Computed values

Q: What does r2SCAN meta-GGA give for an O atom (bonded to 1 Ga and 2 Zn; 3.65 Å from the defect) at interstitial H (charge -1; as H on metal; nearest metals Zn at 1.6 Å, Zn at 1.7 Å, In at 2.6 Å, Ga at 2.9 Å and Zn at 3.2 Å) in amorphous InGaZnO_x (In/Ga/Zn molar ratio 2/1/1) (remark: such values missed their lab check; a learned potential made the glass; usually not the lowest form at this charge; includes a lasting rearrangement of the glass)?
A: The ¹⁷O QCC (C_Q) is 4.73 MHz and the η (EFG) is 0.29.

Task: estimate the r2SCAN meta-GGA result for an O atom (bonded to 2 In and 2 Zn; 2.60 Å from the defect) at an O vacancy holding two H (charge +2; as one H on metal and a hydroxyl; the missing O was bonded to 1 In and 2 Ga; nearest metals Ga at 1.9 Å, Ga at 2.1 Å, In at 2.3 Å, Zn at 2.9 Å and Zn at 3.1 Å) in amorphous InGaZnO4 (a-InGaZnO4) (remark: such values missed their lab check; a learned potential made the glass; includes a lasting rearrangement of the glass).
Answer: ¹⁷O QCC (C_Q) 1.76 MHz and η (EFG) 0.53